Computed values

## MgMnO3 ilmenite
SevenNet-l3i5 (machine-learned potential) results
remark: not the ground state; without LO-TO splitting
highest zone-center phonon: 629 cm-1

## trigonal InGaSe2 (space group P3m1)
r2SCAN+D3(BJ) results
remark: without LO-TO splitting
highest zone-center phonon: 270 cm-1

## orthorhombic WAu3 (space group Pmmm)
EAM (force field) results
remark: doubtful: it relaxed to a cell whose proportions differ from the given one's by over 8%; without LO-TO splitting
highest zone-center phonon: 129 cm-1

## hexagonal SrAuAs (space group P6_3/mmc)
PET-OMat-S (machine-learned potential) results
remark: without LO-TO splitting
highest zone-center phonon: 150 cm-1

## orthorhombic HfSi2GeO8 (space group Cmm2), external pressure of 4.5 GPa
PBEsol results
remark: without LO-TO splitting
highest zone-center phonon: 905 cm-1

## Mg4RhNi (space group I422)
HSE12s results
remark: without LO-TO splitting
highest zone-center phonon: 307 cm-1

## orthorhombic Hf2V2CN3 (space group Pmm2)
PET-OMat-S (machine-learned potential) results
remark: without LO-TO splitting
highest zone-center phonon: 652 cm-1

## monoclinic Ge2BiGaTe5 (space group Cm), in the Ge2BiSbTe5 lattice
PBEsol results
remark: doubtful: differences from other cells or methods may come from unequal k-meshes, smearings or other settings; without LO-TO splitting
highest zone-center phonon: 181 cm-1

## monoclinic HgZn2CdTe4 (space group Pm)
HSE06 results
remark: without LO-TO splitting
highest zone-center phonon: 175 cm-1

## Ca2InGaN2 (space group P4mm), at 6 GPa
r2SCAN results
remark: without LO-TO splitting
highest zone-center phonon: 734 cm-1

## B2 PtAl (space group Pm-3m)
r2SCAN results
remark: without LO-TO splitting
highest zone-center phonon: 223 cm-1

## tetragonal La2Ru2GeSi (space group P4mm), external pressure of 4 GPa
CHGNet 0.3.0 (machine-learned potential) results
remark: without LO-TO splitting
highest zone-center phonon: 254 cm-1

## orthorhombic GeSiO4 (space group Cmmm)
rigid-ion Morse (force field) results
remark: without LO-TO splitting
highest zone-center phonon: 1003 cm-1

## cubic Ba2AlTaO6 (space group Fm-3m), external pressure of 15 GPa
PBEsol results
remark: without LO-TO splitting
highest zone-center phonon: 862 cm-1

## orthorhombic Pb4SnTe5 (space group Immm)
PET-OMat-S (machine-learned potential) results
remark: without LO-TO splitting
highest zone-center phonon: 111 cm-1

## trigonal Eu3Bi2 (space group P-3m1)
HSE06 results
remark: without LO-TO splitting
highest zone-center phonon: 100 cm-1

## orthorhombic Rb2Na2HfTe4 (space group C222), in the Cs2Na2HfTe4 lattice
PBEsol results
remark: without LO-TO splitting
highest zone-center phonon: 216 cm-1

## tetragonal TaTi2AlB (space group P4/mmm)
PBEsol results
remark: without LO-TO splitting
highest zone-center phonon: 743 cm-1

## hexagonal TiSe (space group P6_3/mmc), uniaxial [0001] strain of +1%
PBEsol+D3(BJ) results
remark: without LO-TO splitting
highest zone-center phonon: 288 cm-1

## cubic Ti3Pt (space group Pm-3n), ε_biax = +1% in the (111) plane
HSE06 results
remark: without LO-TO splitting
highest zone-center phonon: 307 cm-1

## cubic TiPtCu4 (space group F-43m)
PET-OMat-S (machine-learned potential) results
remark: without LO-TO splitting
highest zone-center phonon: 375 cm-1

## tetragonal LaY2Cu (space group P4/mmm)
PBEsol results
remark: without LO-TO splitting
highest zone-center phonon: 133 cm-1

## tetragonal perovskite SrHfO3, ε_biax = +3% in the (001) plane
PBEsol results
remark: without LO-TO splitting
highest zone-center phonon: 810 cm-1

## trigonal AgC2N3 (space group P3121), +4.5% shear strain between [0001] and [11-20]
r2SCAN results
remark: without LO-TO splitting
highest zone-center phonon: 2391 cm-1